Simulation summary

compound  space group  system  functional  remark  conduction band minimum below the vacuum level [eV]
SnGeSe$_{2}$  Pmc2$_{1}$  two-dimensional structure, 1L  PBE  doubtful  3.68
wurtzite AlP  P63mc  (11-20) surface, 3.9 Å film  PBE0@PBE  -  3.13